First-principles data

At the DFT-HSE06 level, HfSi2 (P6422) shows a N(E) within ~0.2 eV of EF of 0.287 states/eV per atom. At the DFT-HSE06 level, V2MoCr (No. 225) (under uniaxial strain of +0.75% in the [110] direction) shows a N(E) within ~0.2 eV of EF of 0.650 states/eV per atom and a mean Fermi velocity ⟨vF⟩ of 6.299 10⁵ m/s. At the mBEEF level, Pb3S2Cl2 (No. 12) shows an effective mass of electrons of 0.36 m₀. According to DFT-r2SCAN, RbZnI3 (No. 36) has a volume per atom of 44 A^3/atom. At the BEEF-vdW level, WCu2 (No. 139) (same cell size and shape as TaCu2) (remark: without LO-TO splitting) shows a maximum zone-center phonon frequency (no LO-TO splitting) of 201 cm⁻¹. At the MS2 level, SrScGa2 (No. 38) shows a N(E) within ~0.2 eV of EF of 0.611 states/eV per atom and a mean Fermi velocity ⟨vF⟩ of 3.788 10⁵ m/s. According to PET-MAD-S 1.6 (machine-learned potential), RbPN2 (No. 227) has a volume per atom of 13 A^3/atom. According to DFT-r2SCAN, In4Al2P3Sb3 (No. 156) (under uniaxial strain of +1.6% in the [11-20] direction) has a mean transverse strain ε_trans of -0.447 %. At the DFT-r2SCAN level, SrCdSi (P63/mmc) shows a frequency of the lowest Γ-point optical mode (negative values denote imaginary frequencies) of 73.25 cm⁻¹. According to HISS, titanium disulphide (No. 136) (under 2 GPa pressure) (remark: without LO-TO splitting) has a maximum zone-center phonon frequency (no LO-TO splitting) of 439 cm⁻¹. According to rev-vdW-DF2, GaAl4P2As3 (I-4m2) has a volume per atom of 22 A^3/atom. At the r²SCAN+SOC level, Gd2Ni2GeSi (No. 187) shows a N(E) within ~0.2 eV of EF of 0.782 states/eV per atom, a highest spin moment of any atom of 6.813 Bohr magnetons and a largest orbital moment magnitude on any atom of 0.020 Bohr magnetons. According to DFT-r2SCAN, Ta2V3Mn (No. 166) (remark: without LO-TO splitting) has a maximum zone-center phonon frequency (no LO-TO splitting) of 421 cm⁻¹. According to DFT-PBEsol, Ba2BiI (R-3m) has a Debye temperature (elastic) of 136.3 K. At the DFT (LDA) level, InGaAs2 (No. 8) ((001) in-plane biaxial strain of +0.75%) shows a volume per atom of 25 A^3/atom. At the DFT-PBEsol level, MgCdZn2Se4 (No. 160) (remark: doubtful) shows a static εr of 10. At the r²SCAN+rVV10 level, Co4PtNi (No. 191) (under 3 GPa pressure) shows a total magnetic moment per atom of 1.5 μB per atom. According to TPSS, Ba4O3 (P-43m) has a calculated smallest direct gap of 0.406 eV. At the EAM (force field) level, TaNi (P4/nmm) (remark: without LO-TO splitting) shows a maximum zone-center phonon frequency (no LO-TO splitting) of 232 cm⁻¹. According to DFT-PBEsol, Mg4Cu3AgAl4 (No. 10) has an enthalpy of formation of -0.2 eV atom⁻¹. At the MACE-MPA-0 (machine-learned potential) level, Zr4CO (P2/m) shows an enthalpy of formation of -1.2 eV atom⁻¹. According to PET-MAD-S 1.6 (machine-learned potential), wurtzite GaP (P63mc) (+3% biaxial strain in the (11-20) plane) has a strain energy per atom of 19.36 meV atom⁻¹ and an average in-plane stress (tensile positive) of 4.926 GPa. According to DFT-PBEsol, Co8RhPt (P4/m) has a total magnetic moment per atom of 1.5 μB per atom. According to AM05, Mg4LaZn (No. 123) has an enthalpy of formation of -0.1 eV atom⁻¹.